Computed values

- a-InGaZnO₄ at a low density of 5.53 g/cm³, Zn atom (bonded to 4 O; 3.47 Å from the defect) at an O vacancy holding one H (charge +1; as H on metal; the missing O was bonded to 3 Ga and 1 Zn; nearest metals Ga at 2.1 Å, Zn at 2.2 Å, Ga at 2.4 Å, Ga at 2.5 Å and Ga at 3.1 Å): r²SCAN (remark: such values missed their lab check; a learned potential made the glass; the structure isn't a minimum in HSE06; the sign means little, as η is near 1) zinc-67 quadrupolar coupling C_Q -18.6 MHz, asymmetry parameter of the nuclear quadrupole interaction 0.94